{"formula": "C13H17NOS", "sg": "P-1, No. 2", "xc": "r2SCAN+rVV10", "theoretical E_gap [eV]": 3.09}